{"formula": "AlIn3As4", "sg": "P-43m, #215", "case": "Pt_In defect, alloy with ordered site occupancies", "xc": "r2SCAN+rVV10 with HSE06 band edges", "remark": "a charge may not be stable", "maximum stable charge state [e]": 2}
{"formula": "tetragonal perovskite TiBaO3", "case": "Pd_Ti defect", "xc": "HSE06", "remark": "the perfect host is probably unstable at 0 K; a further charge may be stable", "maximum stable charge state [e]": 0.00}
{"formula": "rhombohedral AlLaO3", "sg": "R-3c, #167", "case": "W_Al defect", "xc": "DD-RSH-CAM", "maximum stable charge state [e]": 3}
{"formula": "zinc-blende GaP", "sg": "F-43m, #216", "case": "Li_i defect", "xc": "HSE06", "remark": "a lower state may be missing; this method missed its lab check", "maximum stable charge state [e]": 1, "lowest stable defect charge state [e]": 0.00}
{"formula": "rhombohedral NbLiO3", "sg": "R3c, #161", "case": "Re_Li defect", "xc": "r2SCAN with HSE06 band edges", "remark": "a further charge may be stable", "maximum stable charge state [e]": 6, "lowest stable defect charge state [e]": 0.00}
{"formula": "zinc-blende ZnSe", "case": "Sc_Zn defect", "xc": "r2SCAN with HSE06 band edges", "remark": "a further charge may be stable; this method missed its lab check", "maximum stable charge state [e]": 1, "lowest stable defect charge state [e]": 0.00}
{"formula": "Zn4SeS3", "sg": "P-43m, #215", "case": "N_Se defect, alloy with ordered site occupancies", "xc": "DD-RSH-CAM", "remark": "a charge may not be stable; a lower state may be missing; a further charge may be stable; this method missed its lab check", "maximum stable charge state [e]": 2}
{"formula": "Ge4Se3S", "sg": "P-1", "case": "interstitial Ag, an ordered alloy", "xc": "r2SCAN+rVV10 with HSE06 band edges", "remark": "a lower state may be missing", "maximum stable charge state [e]": 1, "lowest stable defect charge state [e]": -1}
{"formula": "Al2SbAs", "sg": "P-4m2, #115", "case": "Na_Al defect, alloy with ordered site occupancies", "xc": "DD-RSH-CAM", "remark": "a further charge may be stable", "maximum stable charge state [e]": 0.00, "lowest stable defect charge state [e]": -2}
{"formula": "AlInP2", "sg": "P-4m2, #115", "case": "Bi_In defect", "xc": "HSE06", "remark": "a further charge may be stable", "maximum stable charge state [e]": 2, "lowest stable defect charge state [e]": 0.00}
{"formula": "AlGaSb2", "sg": "P-4m2, #115", "case": "As_Ga defect, alloy with ordered site occupancies", "xc": "HSE06", "remark": "a charge may not be stable", "maximum stable charge state [e]": 2}
{"formula": "AlGa7As8", "sg": "F-43m, #216", "case": "Ni_Ga defect, ordered alloy, Wyckoff position 4a, coordinated by 4 As at an average distance of 2.46 Å", "xc": "r2SCAN with HSE06 band edges", "remark": "this method missed its lab check", "maximum stable charge state [e]": 0.00}
{"formula": "luzonite Ga3AlAs4", "sg": "P-43m", "case": "vanadium (V, which isn't a vacancy) on Al's site, an ordered alloy", "xc": "DD-RSH-CAM", "remark": "this method missed its lab check", "maximum stable charge state [e]": 0.00, "lowest stable defect charge state [e]": -1}
{"formula": "alpha-Al2O3", "sg": "R-3c, #167", "case": "C_O defect", "xc": "DD-RSH-CAM", "remark": "the carriers may be the host's own; a charge may not be stable", "maximum stable charge state [e]": 6}
{"formula": "cubic InAs", "sg": "F-43m, #216", "case": "Co_i defect", "xc": "r2SCAN+rVV10 with HSE06 band edges", "remark": "a lower state may be missing; a charge may not be stable; a further charge may be stable; this method missed its lab check", "maximum stable charge state [e]": 2}
{"formula": "rutile GeO2", "sg": "P42/mnm, #136", "case": "Cd_Ge defect", "xc": "HSE06", "remark": "a further charge may be stable", "maximum stable charge state [e]": 0.00, "lowest stable defect charge state [e]": -2}
{"formula": "Al4Sb3As", "sg": "P-43m, #215", "case": "P_Al defect, alloy with ordered site occupancies", "xc": "r2SCAN+rVV10 with HSE06 band edges", "remark": "a charge may not be stable", "maximum stable charge state [e]": 2}
{"formula": "Zn3MgSe4", "sg": "P-43m, #215", "case": "Br_Se defect, alloy with ordered site occupancies", "xc": "DD-RSH-CAM", "remark": "this method missed its lab check", "maximum stable charge state [e]": 1, "lowest stable defect charge state [e]": 0.00}
{"formula": "rutile TiO2", "sg": "P42/mnm", "case": "Zn on Ti's site", "xc": "HSE06", "maximum stable charge state [e]": 2, "lowest stable defect charge state [e]": -2}
{"formula": "TiZrPb2O6", "sg": "R3m, #160", "case": "Au_i defect", "xc": "DD-RSH-CAM", "remark": "a lower state may be missing; a further charge may be stable; this method missed its lab check", "maximum stable charge state [e]": 5, "lowest stable defect charge state [e]": -1}
{"formula": "Al8SbAs7", "sg": "F-43m, #216", "case": "C_As defect, ordered alloy, 24g Wyckoff site, 4-fold Al coordination, average bond length 2.47 Å", "xc": "DD-RSH-CAM", "remark": "this method missed its lab check", "maximum stable charge state [e]": 0.00, "lowest stable defect charge state [e]": -1}
{"formula": "tetragonal PbTiO3", "sg": "P4mm", "case": "Pt on Ti's site", "xc": "DD-RSH-CAM", "maximum stable charge state [e]": 1, "lowest stable defect charge state [e]": -4}
{"formula": "ordered Sc₀.₁₂₅Al₀.₈₇₅N", "sg": "Cm, No. 8", "case": "bismuth dopant on an aluminum site, atomically ordered alloy, substitution at the 2a Wyckoff site, 4 neighbouring N atoms, average site–N distance 1.91 Å", "xc": "r2SCAN with HSE06 band edges", "maximum stable charge state [e]": 2, "lowest stable defect charge state [e]": -2}
{"formula": "AlGa3P4", "sg": "P-43m, #215", "case": "vanadium substituting for gallium, alloy with ordered site occupancies", "xc": "DD-RSH-CAM", "remark": "this method missed its lab check", "maximum stable charge state [e]": 0.00, "lowest stable defect charge state [e]": -1}